Computed values

the gas-phase reaction SnMe2F2 → SnMeF2 + Me was studied in r2SCAN-D4//PBE0-D3(BJ), where its ΔH_diss(298 K) of the bond equals 260.0 kJ mol⁻¹.

the gas-phase reaction TeHCl → TeH + Cl was studied in CCSD(T)//PBE0-D3(BJ) (remark: spin-orbit coupling is treated only roughly), where its ΔH_diss(298 K) of the bond equals 237.1 kJ mol⁻¹.

the gas-phase reaction Zn(allyl)2 → Zn(allyl) + allyl was studied in ωB97M-V//PBE0-D3(BJ) (remark: not checked against measurements), where its ΔH_diss(298 K) of the bond equals 230.5 kJ mol⁻¹, its Gibbs free energy of reaction at 298 K and 1 bar equals 178 kJ mol⁻¹, its Gibbs free energy of reaction at 500 K and 1 bar equals 140 kJ mol⁻¹ and its Gibbs free energy of reaction at 700 K and 1 bar equals 102 kJ mol⁻¹.

the gas-phase reaction Pd(tfac)2 → Pd(tfac) + tfac (tfac: trifluoroacetylacetonato) was studied in ωB97M-V//PBE0-D3(BJ) (remark: not checked against measurements; unsure, as CCSD(T) disagrees), where its ΔH_diss(298 K) of the bond equals 322.4 kJ mol⁻¹, its Gibbs free energy of reaction at 298 K and 1 bar equals 252 kJ mol⁻¹, its Gibbs free energy of reaction at 500 K and 1 bar equals 202 kJ mol⁻¹ and its Gibbs free energy of reaction at 700 K and 1 bar equals 152 kJ mol⁻¹.

the gas-phase reaction WI6 → WI5 + I was studied in ωB97M(2)//PBE0-D3(BJ), where its ΔH_diss(298 K) of the bond equals 55.9 kJ mol⁻¹.

the gas-phase reaction SeH(NEtMe) → SeH + NEtMe was studied in PBE0-D3(BJ) (remark: not checked against measurements), where its ΔH_diss(298 K) of the bond equals 194.0 kJ mol⁻¹ and its reaction entropy ΔSr (298 K, 1 bar) equals 165 J/(mol K).

the gas-phase reaction BCl2(OEt) → BCl2 + OEt was studied in ωB97M(2)//PBE0-D3(BJ) (remark: not checked against measurements), where its ΔH_diss(298 K) of the bond equals 572.6 kJ mol⁻¹.

Within ωB97M(2)//PBE0-D3(BJ), the gas-phase reaction Cu(OtBu) → Cu + OtBu (remark: not checked against measurements) is found to have a ΔH_diss(298 K) of the bond of 271.3 kJ mol⁻¹.

the gas-phase reaction TiFCl3 → TiCl3 + F was studied in ωB97M-V//PBE0-D3(BJ), where its ΔH_diss(298 K) of the bond equals 510.4 kJ mol⁻¹, its Gibbs free energy of reaction at 298 K and 1 bar equals 469 kJ mol⁻¹, its Gibbs free energy of reaction at 500 K and 1 bar equals 441 kJ mol⁻¹ and its Gibbs free energy of reaction at 700 K and 1 bar equals 413 kJ mol⁻¹.

Within ωB97M-V//PBE0-D3(BJ), the gas-phase reaction AlH2(OMe) → AlH(OMe) + H (remark: not checked against measurements) is found to have a ΔH_diss(298 K) of the bond of 359.8 kJ mol⁻¹, a Gibbs free energy of reaction at 298 K and 1 bar of 325 kJ mol⁻¹, a Gibbs free energy of reaction at 500 K and 1 bar of 301 kJ mol⁻¹ and a Gibbs free energy of reaction at 700 K and 1 bar of 277 kJ mol⁻¹.

Within ωB97M(2)//PBE0-D3(BJ), the gas-phase reaction MoCl4 → MoCl3 + Cl is found to have a ΔH_diss(298 K) of the bond of 331.5 kJ mol⁻¹.

Within r2SCAN-D4//PBE0-D3(BJ), the gas-phase reaction MgCl → Mg + Cl (remark: not checked against measurements) is found to have a ΔH_diss(298 K) of the bond of 345.2 kJ mol⁻¹.

Within PBE0-D3(BJ), the gas-phase reaction GaH2(iPr) → GaH2 + iPr (remark: not checked against measurements) is found to have a ΔH_diss(298 K) of the bond of 262.6 kJ mol⁻¹ and a reaction entropy ΔSr (298 K, 1 bar) of 168 J/(mol K).

Within PBE0-D3(BJ), the gas-phase reaction SiF3(OtBu) → SiF2(OtBu) + F is found to have a ΔH_diss(298 K) of the bond of 657.0 kJ mol⁻¹ and a reaction entropy ΔSr (298 K, 1 bar) of 149 J/(mol K).

Within ωB97M(2)//PBE0-D3(BJ), the gas-phase reaction ReCp(CO)2(PMe3) → ReCp(CO)2 + PMe3 (remark: not checked against measurements) is found to have a ΔH_diss(298 K) of the bond of 307.5 kJ mol⁻¹.

the gas-phase reaction Ti(NMe2)3(O2CH) → Ti(NMe2)3 + O2CH was studied in PBE0-D3(BJ) (remark: not checked against measurements), where its ΔH_diss(298 K) of the bond equals 457.9 kJ mol⁻¹ and its reaction entropy ΔSr (298 K, 1 bar) equals 182 J/(mol K).